1. Sr$_2$AgF$_6$ (Cmce): r²SCAN (remark: without LO-TO splitting) ω$_{max}$(Γ) 448 cm-1
2. BaPd(SO4)2 (C2/m): r²SCAN mass-specific isochoric heat capacity at 298 K 0.456 J/g·K
3. InF$_3$ (R-3c): r²SCAN static dielectric constant 6.1
4. Sc$_2$S$_3$ (C2/c), hole carriers: r2SCAN + spin-orbit coupling Seebeck coefficient (1e+18 cm⁻³ doping, 300 K) 436 uV/K, Seebeck coefficient (1e+19 cm⁻³ doping, 300 K) 248 uV/K, Seebeck coefficient (1e+20 cm⁻³ doping, 300 K) 120 uV/K, Seebeck coefficient (1e+21 cm⁻³ doping, 300 K) 70 uV/K